Simulation summary

compound; space group; system; functional; remark; result
SnCd4Se2Te3; R3m; -; HSE06 hybrid DFT; doubtful: it includes the strain energy of another functional's geometry; formation energy -0.43 eV per atom
Ba2AgAuO4; C2/m; -; SevenNet-l3i5 (machine-learned potential); -; formation energy -1.40 eV per atom
Al6P3AsSb2; P3m1; uniaxial ε_[0001] = +1%, ε_⊥ = 0; r2SCAN meta-GGA; -; "mean nearest-neighbor separation 2.459 Å; shortest Sb nearest-neighbour distance 2.578 Å; longest Sb bond length in the first coordination shell 2.683 Å"
Cs4RbCuO2Te; P4/mmm; +1.12% shear strain between [110] and [001]; HSE06 hybrid DFT; -; "calculated smallest valence-to-conduction band gap at the same k-point 1.977 eV; elastic strain energy 0.080 meV per atom; σ_shear 0.062 GPa"
TaPd5; Cmmm; +1.6% (010) biaxial strain; HSE12s+SOC; -; calculated band gap 0.00 eV
ordered Ga0.75Al0.25P; P-4m2; under biaxial strain of +1.5% in the (001) plane, other dimensions fixed; GFN1-xTB (tight binding); -; "elastic strain energy 4.695 meV per atom; average in-plane stress (tensile positive) 2.178 GPa"
W2Co6Al3Cu; I4mm; -; r2SCAN meta-GGA; -; volume 11.7 Å³ per atom
KMg4Sb3; R-3m; +3% biaxial strain in the (0001) plane, other dimensions held; DD-r²SCANH; -; calculated band gap 1.48 eV